C16Co2F24Se8 [P-1], on the lattice of C16Co2F24S8 by r2SCAN+rVV10 -> largest spin moment on one atom 0.975 μB
orthorhombic LuCoAl2 [Cmcm] by PBEsol+SOC -> density of states within about 0.2 eV of the Fermi level 0.668 states/eV per atom